Q: What does r2SCAN give for a Ga atom (bonded to 4 O; 2.46 Å from the defect) at interstitial H (charge -1; as a hydroxyl; nearest metals Ga at 2.5 Å, In at 2.7 Å, In at 3.0 Å, Ga at 3.1 Å and Zn at 3.1 Å) in amorphous oxide with a metal composition of In:Ga:Zn = 1:2:1 (remark: not checked against measurements; a learned potential made the glass; it may ionize in a larger cell; metals trap two of the electrons, and in HSE06 such forms are almost never as stable as charge +1; without the cell's charged background, about 0.2 eV higher per unit of positive charge; with the core hole its sign may differ)?
A: The Ga 1s XPS binding energy shift (initial-state approximation) referenced to the mean of all Ga sites in the defect-free film is 0.27 eV and the Ga 1s binding energy shift in the initial-state approximation, relative to the same atom without the defect is 0.53 eV.

Task: estimate the HSE06 result for a Hf atom (bonded to 5 O at 1.95 to 2.12 Å; 4.5 Å from the defect's centre; 1.3 Å into the amorphous HfO2 from the interface) at an O vacancy with added H (charge +3; 0.9 Å into the amorphous HfO2 from the interface) in a stack of amorphous HfO₂ film on amorphous SiO₂ (remark: one small model of the interface; includes a wider rearrangement of the stack; atoms move off their sites; the passivant doesn't stay bonded at the defect).
Answer: q_Hf (IAO, ground state) 1.59 e

Q: What does PBEsol ΔSCF on HSE06 geometries give for an N atom (bonded to 1 H at 1.03 Å, 2 Si at 1.84 to 2.10 Å and 1 Ga at 2.03 Å; 3.4 Å from the defect's centre; 1.3 Å into the amorphous Si3N4 from the interface at the metal face (0001) of Al0.25Ga0.75N) at a Ga dangling bond (backed by three N) (charge -1; 0.5 Å into the Al0.25Ga0.75N from the interface at the metal face (0001) of Al0.25Ga0.75N) in a stack of Si₃N₄ on polar-face Al₀.₂₅Ga₀.₇₅N (remark: atoms' shifts narrowly missed their lab check; one small model of the interface; the defect has rebonded away from its first site; includes this model's interface dipole)?
A: The N 1s binding energy minus its average over interior sites of the Al₀.₂₅Ga₀.₇₅N without the defect is 0.47 eV, the initial-state contribution to the N 1s core-level shift relative to the mean line position inside defect-free Al₀.₂₅Ga₀.₇₅N is 0.21 eV and the N 1s final-state shift vs. the average peak position in the interior of the pristine Al₀.₂₅Ga₀.₇₅N is 0.26 eV.

Q: What does rev-vdW-DF2//r2SCAN+rVV10 give for the etch reaction CuCl2(s) + H(Me2amd)(g) → CuCl(Me2amd)(g) + HCl(g) (Me2amd = N,N'-dimethylacetamidinate) of bulk CuCl2 (C2/m) (remark: only r2SCAN+rVV10 has a lab check's verdict)?
A: The total reaction energy per atom removed is 1.58 eV.